DFT results

When ordered KAgSe0.5Te0.5 (space group No. 99) (uniaxial strain ε = +1.6% along [001]) is calculated with PBEsol, the ΔE vs. the undeformed cell is 0.582 meV per atom and the tension-positive uniaxial stress is 0.440 GPa. We ran SevenNet-l3i5 (machine-learned potential) on Ga1 In2 O6 Sc1 (space group No. 146) (under biaxial strain of +3% in the (10-10) plane, other dimensions fixed) and found that its ΔE vs. the undeformed cell is 23.06 meV per atom and its avg. in-plane stress (+ = tension) is 9.505 GPa. When bismuth telluride (Bi2Te3) (space group No. 166) ((0001) plane strained biaxially by -0.75%) is calculated with PET-OMat-S+D3(BJ) (machine-learned potential), the ΔE vs. the undeformed cell is 0.532 meV per atom and the avg. in-plane stress (+ = tension) is -0.347 GPa. When Nb4 Ru7 Ta3 (space group No. 99) ((001) plane strained biaxially by +1.5%) is calculated with PBE (remark: doubtful), the ΔE vs. the undeformed cell is 5.222 meV per atom. We ran SevenNet-0 (machine-learned potential) on ordered Ta0.25Nb0.75O2 (space group No. 65) (uniaxial strain ε = -1% along [001]) and found that its ΔE vs. the undeformed cell is 0.489 meV per atom and its tension-positive uniaxial stress is -1.291 GPa. When B4N3P (space group Pmm2) (+1.2% uniaxial strain along [010]) is calculated with GFN1-xTB (tight binding), the ΔE vs. the undeformed cell is 1.861 meV per atom and the tension-positive uniaxial stress is 6.790 GPa. We ran MEAM (force field) on L12 NiPt3 (space group Pm-3m) (-2.4% biaxial strain in the (110) plane) and found that its ΔE vs. the undeformed cell is 17.46 meV per atom and its avg. in-plane stress (+ = tension) is -8.248 GPa. We ran r2SCAN on N2 Pb1 Ti1 (space group No. 129) ((100) plane strained biaxially by -3.6%) and found that its ΔE vs. the undeformed cell is 24.62 meV per atom and its avg. in-plane stress (+ = tension) is -8.107 GPa.